With LC-ωPBE-D3(BJ)/SMD//B3LYP-D4, we obtain for the aqueous cleavage of the Si-O bond of Si(OH)-O at a corner of the cage Si4O6, whose other corners bear H (a cluster model of SiO2) by water (helped by H3PO4) (3 further explicit waters, etchant at 1 mol/L, associative path) (remark: this method missed its lab check) a Gibbs energy barrier at 25 °C (largest rise from the reactants or any minimum reached first) of 56.0 kJ/mol and a log10 of the Eyring rate per bond in s⁻¹ (25 °C, 1 mol/L of etchant) of 3.0.
Calculations on the reaction Al(CH3)3(g) → Al(CH3)2* + CH3* (dissociative adsorption; Al(CH3)2 goes to the Sb atom and CH3 to the Ga atom) at two bonded surface atoms (bare Ga and bare Sb) on clean GaSb (110) facet (1.58 nm² cell) with rev-vdW-DF2//r2SCAN+rVV10 (remark: r2SCAN+rVV10 missed its lab check on barriers) yield an activation barrier (from the adsorbed state) of 0.15 eV, a transition-state energy (relative to the separated reactants) of -0.42 eV, a reverse barrier of 0.41 eV and an overall barrier (largest rise from any state to a later one) of 0.15 eV.
With r2SCAN+rVV10, we obtain for Ca- and Mo-codoped o-ZrO2 (Pca2₁), Ca at 6.25% and Mo at 6.25% of the cation sublattice (stress-free, one quasi-random Zr28Ca2Mo2O64 cell, single domain, axis 1 the long one and 3 along the polarization as counted from fluorite) a clamped-ion piezoelectric constant e33 of 0.64 C/m², an internal-strain part of the piezoelectric constant e33 of -2.75 C/m² and a clamped-ion elastic constant C33 of 419 GPa.
Calculations on a nitrogen dopant on an oxygen site (N_O) in anatase O2Ti [I4_1/amd] (net spin 1 μB at charge +6 and 0 μB at charge +5, in a metastable form at charge +6) with hybrid DFT (HSE06) (remark: it has rearranged away from the named sites; one charge is never the lowest (negative U); an unsure charge correction; from an extrapolated curve; such values missed their lab check) yield a relaxation energy (charge +5, from the geometry of charge +6) of 1.42 eV and a Huang Rhys factor (charge +5, from the geometry of charge +6) of 27.
Calculations on a free-standing (001) film of 6 cation layers cut from polar orthorhombic (Pca21) HfO2 (polar axis c, 1×2 cell, with 2 × (OH⁻ added on the positive face and H⁺ added on the negative face), doped with 1 Y for Hf and 1 interstitial H per 52 Å² cell, dopants in the outermost cation layer at the polarization's positive face) with LDA on r2SCAN+rVV10 geometries (remark: the same calculation in r2SCAN+rVV10 missed its lab check; includes a rearrangement of a face with the dopants in the middle) yield a segregation energy from the film's middle (negative if favorable) of -0.827 eV per Y.
Calculations on an O atom (bonded to 1 In and 2 Ga; 3.33 Å from the defect) at interstitial H (charge -1; as H on metal; nearest metals Ga at 1.5 Å, Ga at 2.6 Å, Ga at 2.6 Å, In at 2.9 Å and Zn at 3.2 Å) in amorphous 1:4:1 indium-gallium-zinc oxide with HSE06 on r2SCAN geometries (remark: such values missed their lab check; a learned potential made the glass; usually not the lowest form at this charge; includes a lasting rearrangement of the glass) yield a quadrupole coupling C_Q of ¹⁷O of 5.60 MHz.
With DFT (r2SCAN), we obtain for a silver interstitial defect (Ag_i) in cubic O3SrTi [Pm-3m] a distance from the Ag atom to its nearest neighbour, O (charge +3) of 1.97 Å, a distance from the Ag atom to its nearest neighbour, O (charge +2) of 2.09 Å and a distance from the Ag atom to its nearest neighbour, O (charge +1) of 2.19 Å.
Calculations on perovskite BaTiO3 with 2 Gd for Ba and 1 Ba vacancy in 8 formula units (lowest arrangement found, stress-free, space group P4mm, pseudocubic axes a ≤ b ≤ c) with DFT (LDA) (remark: not checked against measurements; functionals give different forms of the perovskite cell) yield a lattice constant a of 3.844 Å, a lattice constant b of 3.844 Å, a lattice constant c of 4.065 Å, a volume per formula unit of 60.06 Å³ and a mean bond angle at the anions that join octahedra of 163.2 degrees.
Calculations on CH3 on hfac-covered Al-terminated θ-CuAl2(001) (2.2 hfac per nm²) (1.83 nm² cell, hfac: hexafluoroacetylacetonate) with rev-vdW-DF2 (remark: the surface itself rearranges; the layer rearranges into a lower form than its reference; the search may have missed a lower arrangement of the layer) yield a shortest bond from adsorbate C to surface Al of 1.99 Å and a C-H bond length within the adsorbate of 1.10 Å.
With r2SCAN on r2SCAN+rVV10 geometries, we obtain for the reaction Sn-O + H2O → Sn-OH + H-O of one molecule with one Sn-O bond in non-crystalline ZnSnO3 (at one 2.29 Å bond picked for a low product, with the attacked Sn bonded to 6 O, and the leaving O to 2 Zn and 2 Sn at angles of 97°, 102° and 133° to the bond) (remark: the same calculation in r2SCAN+rVV10 missed its lab check on reaction energies; a learned potential made the glass; other bonds change too; the search is unsure in glasses with a metal; the attacked bond doesn't fully break) a reaction energy (from the free gas and the empty glass, negative if favourable) of -0.10 eV.
With hybrid DFT (HSE06), we obtain for N on O's site in rutile SnO2 [P42/mnm] (net spin 1 μB at charge +4 and 2 μB at charge +3, in a metastable form at charge +4) (remark: it has rearranged away from the named sites; the same atoms are lower as another defect; one charge is never the lowest (negative U); an unsure charge correction; one vibration describes it poorly; from an extrapolated curve; such values missed their lab check) a Huang Rhys factor (charge +4, from the geometry of charge +3) of 35 and a Huang Rhys factor (charge +3, from the geometry of charge +4) of 120.
Calculations on an O atom (bonded to 3 In and 1 Zn; 3.26 Å from the defect) at an O vacancy holding one H (charge +1; as H on metal; the missing O was bonded to 1 In and 3 Zn; nearest metals In at 2.0 Å, Zn at 2.1 Å, Zn at 2.3 Å, Zn at 3.1 Å and Zn at 3.2 Å) in amorphous InZnO_x (In/Zn = 1/5) with DFT (r2SCAN) (remark: such values missed their lab check; a learned potential made the glass) yield a quadrupole coupling C_Q of ¹⁷O of 1.97 MHz and a field-gradient asymmetry η of 0.85.
With RPBE//rev-vdW-DF2, we obtain for BH3* → BH2* + H* on Rh(211) precovered with 10.3 B/nm² (1.07 nm² cell) an activation barrier from the adsorbed reactant of 0.24 eV, a reverse activation barrier from the separately adsorbed products of 0.67 eV, an energy of the transition state relative to the gas-phase reactant of -1.71 eV and an energy of the transition state less that on the clean surface, both relative to the gas of 0.30 eV.
With DFT (r2SCAN), we obtain for a zinc–lithium defect pair (Zn_Ga–Li_Ga) in GaN (in its lowest form at each charge) (remark: the pair may not be bound; not checked against measurements) a relaxation volume (charge -3, Fermi level at the valence band top) of 4.1 Å³, a relaxation volume (charge -3, Fermi level at the conduction band bottom) of -13.0 Å³, a slope of the formation energy with tensile biaxial strain in the (001) plane (charge -3, Fermi level at the valence band top) of -8 meV/%, a slope of the formation energy with tensile strain under uniaxial stress along [100] (charge -3, Fermi level at the valence band top, minimum over orientations) of -4 meV/% and a slope of the formation energy with tensile strain under uniaxial stress along [100] (charge -3, Fermi level at the valence band top, maximum over orientations) of -1 meV/%.
Calculations on the reaction Ir(hfac)(CO)2* + H* → Ir(CO)2* + Hhfac* on Ir(211) (Hhfac: hexafluoroacetylacetone (enol), hfac: hexafluoroacetylacetonate) with harmonic transition-state theory on optB88-vdW//rev-vdW-DF2 (remark: the same calculation in rev-vdW-DF2 missed its lab check on barriers; the path may rise further; only an estimate, as no saddle converged) yield a log10 of the forward rate constant in s⁻¹ (200 °C, per site at unit coverages) of -0.1, a log10 of the forward rate constant in s⁻¹ (300 °C, per site at unit coverages) of 2.3, a log10 of the forward rate constant in s⁻¹ (400 °C, per site at unit coverages) of 4.0 and a log10 of the backward rate constant in s⁻¹ (300 °C, per site at unit coverages) of 0.8.
With rev-vdW-DF2, we obtain for AlHI2 on Al/Cu-terminated η2-CuAl(001) (axis setting b < c < a) (remark: this method missed its lab check on binding energies) a harmonic free energy of adsorption at 10 Pa (200 °C) of -0.92 eV, a harmonic free energy of adsorption at 10 Pa (300 °C) of -0.65 eV and a harmonic free energy of adsorption at 10 Pa (400 °C) of -0.38 eV.